When Hf$_{2}$ZrTiN$_{4}$ (C2/m) is calculated with r2SCAN, the shortest distance from Zr to its first shell of neighbours is 2.264 Å and the longest distance from Zr to its first shell of neighbours is 2.273 Å.